First-principles data

With PBE0-D3(BJ)//ωB97X-D3(BJ), we obtain for the CoS⁺ + S + 2e⁻ channel in electron ionization of gaseous CoS2 (remark: not checked against measurements; a ground state's spin is unsure) a thermochemical threshold energy at 0 K of 11.01 eV.

Calculations on the gas-phase electron-impact ion-pair formation e⁻ + (GaI3)2 → GaI3⁺ + GaI3⁻ + e⁻ with r2SCAN-D4//ωB97X-D3(BJ) (remark: not checked against measurements) yield a thermochemical threshold energy at 0 K of 7.65 eV.